Computed values

## amorphous GeSbSe (atomic ratio Ge:Sb:Se = 7:32:61)
r²SCAN with HSE06's shift results
remark: a learned potential made the glass
real part of the refractive index at 1550 nm: 3.093

## amorphous SiPTeS (atomic ratio Si:P:Te:S = 15:15:50:20)
r²SCAN with HSE06's shift results
remark: a learned potential made the glass
real part of the refractive index at 1550 nm: 3.552

## amorphous Sb30Ge20Se50
r²SCAN with HSE06's shift results
remark: a learned potential made the glass
real part of the refractive index at 1550 nm: 3.608

## amorphous Ge18Te69Se13
r²SCAN with HSE06's shift results
remark: a learned potential made the glass
real part of the refractive index at 1550 nm: 4.081

## amorphous GeTeSe (atomic ratio Ge:Te:Se = 5:47:48)
r²SCAN with HSE06's shift results
remark: a learned potential made the glass
real part of the refractive index at 1550 nm: 4.054

## amorphous GeAsTe (atomic ratio Ge:As:Te = 20:48:32)
r²SCAN with HSE06's shift results
remark: a learned potential made the glass
real part of the refractive index at 1550 nm: 4.223

## amorphous AgSbSe (atomic ratio Ag:Sb:Se = 5:39:56)
r²SCAN with HSE06's shift results
remark: a learned potential made the glass
real part of the refractive index at 1550 nm: 3.360

## amorphous AsTeSe (atomic ratio As:Te:Se = 20:39:41)
r²SCAN with HSE06's shift results
remark: a learned potential made the glass
real part of the refractive index at 1550 nm: 3.815

## amorphous AsSbTeSe (atomic ratio As:Sb:Te:Se = 30:8:42:20)
r²SCAN with HSE06's shift results
remark: a learned potential made the glass
real part of the refractive index at 1550 nm: 3.879

## amorphous PSe (atomic ratio P:Se = 8:92)
r²SCAN with HSE06's shift results
remark: a learned potential made the glass
real part of the refractive index at 1550 nm: 2.651

## amorphous GaGeSbS (atomic ratio Ga:Ge:Sb:S = 6:32:31:31)
r²SCAN with HSE06's shift results
remark: a learned potential made the glass
real part of the refractive index at 1550 nm: 4.336

## amorphous GeSbTeS (atomic ratio Ge:Sb:Te:S = 20:5:25:50)
r²SCAN with HSE06's shift results
remark: a learned potential made the glass
real part of the refractive index at 1550 nm: 2.639